Compound & Symmetry & System & Method & Drude plasma frequency [eV] \\
\hline
lithium nickel silicide LiNiSi & Pnma & - & r2SCAN, from the optical spectrum & 4.79 \\
strontium lead niobium oxide Sr$_{2}$PbNbO$_{6}$ & P2$_{1}$/c & wavelength: 633, thickness: 10 & r2SCAN, from the optical spectrum & 2.48 \\
strontium titanium tantalum oxide Sr$_{4}$TiTa$_{3}$O$_{12}$ & Cmmm & - & r2SCAN, from the optical spectrum & 4.25 \\
LiPo$_{4}$Te$_{3}$ & Immm & - & r2SCAN, from the optical spectrum & 8.37 \\
Li-Pt-Al compound LiPt$_{2}$Al$_{4}$ & R$\bar{3}$m & - & r2SCAN, from the optical spectrum & 7.58 \\
CoTi4I3 & Amm2 & wavelength: 555, thickness: 200 & r2SCAN, from the optical spectrum & 1.12 \\
Sr2Te5Cl2 & P-4m2 & - & r2SCAN, from the optical spectrum & 4.71 \\
calcium yttrium sulfide Ca$_{2}$YS$_{3}$ & P$\bar{3}$m1 & - & r2SCAN, from the optical spectrum & 3.42 \\
Ta5Se2 & I4/mmm & - & r2SCAN, from the optical spectrum & 3.73 \\
La-Au-In compound LaAuIn$_{4}$ & Cmcm & - & r2SCAN, from the optical spectrum & 4.25 \\
Ca3Sc4O8 & Cmcm & - & r2SCAN, from the optical spectrum & 2.86 \\
gamma'-MoC & P63/mmc & - & r2SCAN+rVV10, from the optical spectrum & 5.43 \\
K-Cu-Au compound KCu$_{3}$Au$_{2}$ & P6/mmm & - & r2SCAN, from the optical spectrum & 5.06 \\
ClCu$_{2}$S & I$\bar{4}$2d & - & r2SCAN, from the optical spectrum & 2.64 \\
niobium vanadium oxide Nb$_{3}$VO$_{8}$ & P$\bar{4}$m2 & wavelength: 633, thickness: 10 & r2SCAN, from the optical spectrum & 1.98 \\
MgAu3 & Pm-3m & wavelength: 633, thickness: 10 & r2SCAN, from the optical spectrum & 8.36 \\
lanthanum nickel silicide LaNi$_{2}$Si$_{2}$ & I4/mmm & - & r2SCAN, from the optical spectrum & 4.68 \\
Ti-Cr-Tc compound TiCrTc$_{2}$ & Fm$\bar{3}$m & - & r2SCAN, from the optical spectrum & 3.03 \\
lithium gold tin antimonide Li$_{2}$Au$_{2}$SnSb & P$\bar{4}$m2 & wavelength: 633, thickness: 10 & PBEsol, from the optical spectrum & 5.69 \\
lutetium zirconium nitride Lu$_{2}$ZrN$_{3}$ & P$\bar{3}$m1 & - & r2SCAN, from the optical spectrum & 4.77 \\
K-Cu-Au compound K$_{14}$Cu$_{30}$Au$_{15}$ & P4/mmm & wavelength: 633, thickness: 10 & PBEsol, from the optical spectrum & 3.69 \\
GeSe$_{2}$TeTh$_{4}$ & P4/mmm & - & r2SCAN+rVV10, from the optical spectrum & 4.53 \\
Co3GeSi5 & Imm2 & - & r2SCAN, from the optical spectrum & 6.19 \\
Pd5CdS & P4/mmm & - & r2SCAN, from the optical spectrum & 3.19 \\
Bi$_{2}$CaMgSe$_{6}$Y$_{6}$ & Fm$\bar{3}$m & - & r2SCAN+rVV10, from the optical spectrum & 3.96 \\
lanthanum yttrium nickel arsenide LaYNi$_{4}$As$_{4}$ & P4/mmm & - & r2SCAN, from the optical spectrum & 4.20 \\
B$_{4}$HgMg$_{4}$Si & P$\bar{6}$m2 & - & r2SCAN, from the optical spectrum & 5.87 \\
lithium copper mercury germanide Li$_{4}$CuHgGe$_{2}$ & P$\bar{4}$m2 & - & r2SCAN+rVV10, from the optical spectrum & 5.40 \\
KTaO2F & P3121 & - & r2SCAN, from the optical spectrum & 3.71 \\
Ca-Au-Al compound CaAuAl & Pnma & - & r2SCAN, from the optical spectrum & 4.04 \\
Ni2Ir2Pt & I4/mmm & wavelength: 633, thickness: 10 & PBEsol, from the optical spectrum & 5.90 \\
Cu$_{3}$NiS$_{5}$Si & P1 & wavelength: 555, thickness: 200 & r2SCAN, from the optical spectrum & 0.95 \\